Computed values

PBEsol predicts that a lead zirconate titanate 50/50(010) slab (space group Amm2) (4.0 Å film) has an ionization potential of 5.0 eV.

PBE+D3(BJ) predicts that an isolated sheet of CdI2-type platinum(IV) selenide (1 layer) has an ionization potential of 5.6 eV.

r2SCAN gives a KNa2AsO4(100) slab (space group I-42m) (8.6 Å film) an ionization potential of 6.5 eV.

PBEsol predicts that the (11-20) surface of RbLuOS (space group R3m) (7.4 Å film) has an ionization potential of 4.0 eV.

PBEsol gives the (11-20) surface of AgCuI2 (space group P3m1) (4.3 Å film) an ionization potential of 5.1 eV.

PBE gives a Cs2NaScF6(110) slab (space group Fm-3m) (12.1 Å film) an ionization potential of 7.4 eV.

HSE06 predicts that a BiCuSeO(100) slab (space group P4/nmm) (7.8 Å film) has an ionization potential of 4.8 eV.

PBEsol predicts that a Cd2ZnS2Se(100) slab (space group Imm2) (6.1 Å film) has an ionization potential of 5.8 eV.

HSE06 gives a CuPt-ordered In2AsSb(11-20) slab (4.5 Å film) an ionization potential of 5.3 eV.

PBEsol gives the (11-20) surface of InGaAsSb (space group P3m1) (6.4 Å film) an ionization potential of 4.8 eV.

LDA predicts that an isolated sheet of tungsten sulfide selenide (space group P-3m1) (2 layers) has an ionization potential of 5.8 eV.

PBE predicts that an alpha-gallium sesquioxide(0001) slab (9.0 Å film) has an ionization potential of 6.9 eV.

PBEsol predicts that an isolated sheet of Cd2PbBr6 has an ionization potential of 6.9 eV.

PBE+D3(BJ) gives a Ga2PAs(11-20) slab (space group P3m1) (3.9 Å film) an ionization potential of 5.7 eV.

PBE predicts that the (010) surface of brookite TiO2 (space group Pbca) (9.3 Å film) has an ionization potential of 7.9 eV. As measured, TiO2 (phase not stated) has an ionisation energy of 7.3 eV.

revPBE gives a CuPt-ordered GaAlAs2(11-20) slab (8.0 Å film) an ionization potential of 5.1 eV.